{"formula": "SrTa2O6", "sg": "Pnma", "xc": "G₀W₀@r2SCAN, with spin-orbit coupling where it matters, averaged at 300 K, over all directions", "mean G₀W₀ electron effective mass [mₑ]": 1.10}